DFT results

| compound | symmetry | system | theory | remark | result |
|---|---|---|---|---|---|
| cubic Mn₂CoIn | F4̄3m, No. 216 | +1.2% biaxial strain in the (001) plane | PET-OMat-S (machine-learned potential) | - | mean atomic volume 14.5 A^3/atom |
| monoclinic Pt₂PSb₂Cl | P2₁, No. 4 | - | GGA-PBEsol | - | formation enthalpy -0.41 eV/atom |
| orthorhombic ordered Cs₀.₅Rb₁.₅PbSb₂ | Amm2, No. 38 | - | GGA-PBEsol | - | formation enthalpy -0.28 eV/atom |
| tetragonal Ti₄TaC₅ | I4/m, No. 87 | - | r²SCAN | - | crystallographic density Dx 6.942 g/cc; mean nearest-neighbor separation 2.164 Å; a 6.889 Å; c lattice constant 4.360 Å; mean distance d_avg of the 6 nearest atoms from the Ti site 2.177 Å |
| monoclinic Zn₆SSe₂Te₃ | Pm, No. 6 | +3% biaxial strain in the (001) plane, other dimensions held | HSE06@PBE | - | theoretical direct gap Eg,dir 1.686 eV |
| TiCu5 | F-43m | - | GGA-PBEsol | - | lowest Γ-point phonon frequency excluding acoustic modes (imaginary reported as negative) 70.61 1/cm |
| orthorhombic VNb₂TaSi₄ | Pmmm, No. 47 | at 12 GPa | r²SCAN | - | average DOS within approximately ±0.2 eV of the Fermi level 0.519 states/eV per atom |
| SrCa4MgSe6 | C2/m | - | SevenNet-0+D3(BJ) (machine-learned potential) | - | Voigt–Reuss–Hill shear modulus 27.33 GPa; Hill-averaged Young's modulus 69.95 GPa; Poisson's ratio (Hill) 0.280; longitudinal sound speed in the polycrystalline material 4.665 km/s; polycrystalline transverse sound velocity 2.580 km/s; elastic Debye temperature θD 292.1 K |
| triclinic Sn₂BiSbTe₅ | P1, No. 1 | P1 order with 67% unlike pairs | HSE | doubtful: it includes the strain energy of another functional's geometry | energy relative to the ordered Cm structure 3.327 meV/atom |
| monoclinic ordered Hg₀.₂₅Zn₀.₇₅Se₀.₁₂₅S₀.₁₂₅Te₀.₇₅ | Cm, No. 8 | - | Stillinger-Weber (force field) | without LO-TO splitting | highest Γ-point phonon frequency 395 1/cm |
| triclinic ordered MgSn₀.₇₅Ge₀.₂₅Sb₂ | P1, No. 1 | - | GGA-PBEsol | - | average electron effective mass 0.05 m_0 |
| LuCo3CuC | P6/mmm | - | MS-PBEl | - | average DOS within approximately ±0.4 eV of the Fermi level 0.768 states/eV per atom |